Simulation summary

Cl-terminated Si(001)-2×1 (except at the reaction site), reaction CH3* + H* → CH4(g) (recombinative desorption) at the two atoms of one dimer (Si-CH3 and Si-H), 2.36 nm² supercell / transition-state theory on HSE06-D3(BJ)//r²SCAN+rVV10 (remark: r2SCAN+rVV10 missed its lab check on barriers; the reference surface relaxed to a lower form) / barrier-crossing rate constant at 400 °C expressed as log10(k/s⁻¹): -6.6 / barrier-crossing rate constant at 600 °C expressed as log10(k/s⁻¹): -1.9 / barrier-crossing rate constant at 800 °C expressed as log10(k/s⁻¹): 1.1 / barrier-crossing rate constant at 1000 °C expressed as log10(k/s⁻¹): 3.1
H-covered Si(110), reaction H* + H* → H2(g) (recombinative desorption) at two top atoms that surface each other across a trough (Si-H and Ge-H), 1.25 nm² cell / transition-state theory on RPBE//r²SCAN+rVV10 (remark: r2SCAN+rVV10 missed its lab check on barriers) / decadic logarithm of the kinetic constant for passing over the barrier, k in s⁻¹, at 400 °C: -0.2 / decadic logarithm of the kinetic constant for passing over the barrier, k in s⁻¹, at 600 °C: 3.2 / decadic logarithm of the kinetic constant for passing over the barrier, k in s⁻¹, at 800 °C: 5.4 / decadic logarithm of the kinetic constant for passing over the barrier, k in s⁻¹, at 1000 °C: 6.9
α-cristobalite SiO2(101) with 4.9 single Si-OH groups per nm², reaction O-Si(nPr)Cl2* + H2O → O-SiCl2(OH)* + C3H8 (co-reactant's ligand exchange; following O-H* + Si(nPr)Cl3 → O-Si(nPr)Cl2* + HCl; the grafted Si is bonded to one O of the surface), 1.63 nm² surface cell / transition-state theory on HSE06-D3(BJ)//r²SCAN+rVV10 (remark: r2SCAN+rVV10 missed its lab check on barriers; a higher saddle may lie on the way) / log10(k/s⁻¹) from the adsorbed state at 300 °C: -7.9 / log10(k/s⁻¹) from the adsorbed state at 400 °C: -5.0